Crystal, Symmetry, Theory, Plasma frequency ωp [eV], Fermi velocity vF (rms) [×10⁵ m/s], Product of resistivity and mean free path [×10⁻¹⁶ Ω m²], Lowest Drude plasma frequency [eV], Drude plasma energy (maximum over directions) [eV], ρ × λ (best axis) [×10⁻¹⁶ Ω m²]
EuAu₂Cl₈, "I422, No. 97", r2SCAN+rVV10, 0.85, 1.04, 117, 0.65, 1.14, 83.3